compound, system, theory, remark, ¹⁷O a_iso [MHz], principal value of A(¹⁷O) with the smallest magnitude [MHz], ¹⁷O hyperfine principal value (intermediate in magnitude) [MHz], ¹⁷O hyperfine principal value (largest in magnitude) [MHz]
reduced-density amorphous InGaZnO4 (ρ = 4.75 g cm⁻³), "O atom (neighbours Ga at 1.86 Å (which has 4 O), Zn at 1.95 Å (4 O), In at 2.09 Å (3 O); 3.37 Å from the defect) at an O vacancy holding one H (charge 0; as H on metal; the missing O was bonded to 2 In and 1 Ga; nearest metals Ga at 1.6 Å, In at 2.3 Å, In at 3.2 Å, Ga at 3.3 Å and In at 3.6 Å)", HSE06 on r2SCAN geometries, not checked against measurements; a learned potential made the glass; this form is never the stable one in HSE06, -111, -98.0, -99.0, -137